Computed values

Q: What does ωB97M-V/SMD//B3LYP-D4 with no outer waters give for the monocation [VO(NH3)(OH)(H2O)3]⁺ in water solution (spin doublet, distorted octahedral coordination)?
A: The V–N(ammine) Wiberg bond order is 0.41, the Wiberg bond index between vanadium and the oxo oxygen is 2.01, the bond order between vanadium and coordinated OH⁻ from Wiberg analysis is 0.71, the lowest V–OH2 Wiberg bond index is 0.16 and the largest Wiberg index between vanadium and any aqua ligand is 0.29.